{"compound": "tetragonal B2 Mg1 Ru2", "space_group": "P4/mbm, #127", "method": "r2SCAN meta-GGA", "plasma frequency [eV]": 3.15, "root-mean-square Fermi velocity [×10⁵ m/s]": 3.22, "ρ·λ [×10⁻¹⁶ Ω m²]": 18.7, "lowest Drude plasma frequency [eV]": 2.60, "highest plasma frequency ω_p in any direction [eV]": 4.04, "ρλ along the most favorable axis [×10⁻¹⁶ Ω m²]": 13.0}
{"compound": "tetragonal Cr2 Cu1 Ni9", "space_group": "P4/mmm, #123", "method": "r2SCAN meta-GGA", "Cr-site V_zz [×10²¹ V/m²]": 0.13, "Cr-site field-gradient asymmetry parameter": 0.00, "absolute value of eQV_zz/h at the chromium nucleus [MHz]": 0.456, "highest NQR transition frequency for Cr [MHz]": 0.228, "Cu-site V_zz [×10²¹ V/m²]": 0.51, "Cu-site field-gradient asymmetry parameter": 0.00}